Simulation summary

| crystal | symmetry | functional | result |
|---|---|---|---|
| tetragonal Zr$_{2}$N (zirconium nitride) | P4$_{2}$/mnm | DFT (r2SCAN) | mean Bader charge (Zr) 1.00 e; mean Bader charge (N) -2.00 e |
| rhombohedral MgAuAl$_{4}$Ge$_{2}$ (magnesium gold aluminum germanide) | R$\bar{3}$m | DFT (r2SCAN) | mean Bader charge (Mg) 1.61 e; mean Bader charge (Au) -3.90 e; mean Bader charge (Al) 1.84 e; mean Bader charge (Ge) -2.53 e |
| monoclinic MnRb$_{2}$P$_{2}$S$_{6}$ | P2$_{1}$/c | r2SCAN+rVV10 | mean Bader charge (Rb) 0.85 e; mean Bader charge (Mn) 1.28 e; mean Bader charge (P) 1.38 e; mean Bader charge (S) -0.96 e |
| Mg2InN | P63/mmc | DFT (r2SCAN) | mean Bader charge (Mg) 1.64 e; mean Bader charge (In) -0.77 e; mean Bader charge (N) -2.52 e |
| CaLaZn2Si2 | P-3m1 | DFT (r2SCAN) | mean Bader charge (Ca) 1.42 e; mean Bader charge (La) 1.47 e; mean Bader charge (Zn) -0.33 e; mean Bader charge (Si) -1.11 e |
| triclinic CsCoFe$_{2}$Cl$_{8}$ (cesium cobalt iron chloride) | P$\bar{1}$ | r2SCAN+U+rVV10 | mean Bader charge (Cs) 0.89 e; mean Bader charge (Co) 1.29 e; mean Bader charge (Fe) 1.49 e; mean Bader charge (Cl) -0.64 e |
| monoclinic Ni$_{2}$Na$_{2}$B$_{12}$O$_{21}$ | C2/c | r2SCAN+U | mean Bader charge (Na) 0.91 e; mean Bader charge (Ni) 1.40 e; mean Bader charge (B) 2.43 e; mean Bader charge (O) -1.61 e |
| tetragonal intermetallic Sc$_{4}$PtIn$_{3}$ | P4/mmm | DFT (r2SCAN) | mean Bader charge (Sc) 1.40 e; mean Bader charge (Pt) -1.93 e; mean Bader charge (In) -1.23 e |
| orthorhombic intermetallic HoAuAl | Pnma | DFT (r2SCAN) | mean Bader charge (Ho) 1.62 e; mean Bader charge (Au) -2.88 e; mean Bader charge (Al) 1.25 e |
| orthorhombic intermetallic NbNiRuPt | Pmmm | DFT (r2SCAN) | mean Bader charge (Nb) 1.47 e; mean Bader charge (Ni) -0.06 e; mean Bader charge (Ru) -0.38 e; mean Bader charge (Pt) -1.03 e |
| Ca2InGa7 | P-4m2 | DFT (r2SCAN) | mean Bader charge (Ca) 1.42 e; mean Bader charge (In) -0.09 e; mean Bader charge (Ga) -0.39 e |
| monoclinic BaGa$_{2}$As (barium gallium arsenide) | Cm | r2SCAN+rVV10 | mean Bader charge (Ba) 1.25 e; mean Bader charge (Ga) -0.09 e; mean Bader charge (As) -1.08 e |